We ran HSE06 on CaY$_{3}$ [#123] (remark: doubtful: it includes the strain energy of another functional's geometry) and found that its formation enthalpy is 0.09 eV per atom.

When Mg$_{2}$Cd$_{2}$Se$_{3}$S [#1] is calculated with PBEsol, the formation enthalpy is -0.87 eV per atom.

We ran rSCAN on Hf$_{3}$ZrC$_{4}$ [#187] (remark: doubtful: it includes the strain energy of another functional's geometry) and found that its formation enthalpy is -0.91 eV per atom.

We ran PBEsol on CaLaAuCu [#216] and found that its formation enthalpy is -0.43 eV per atom.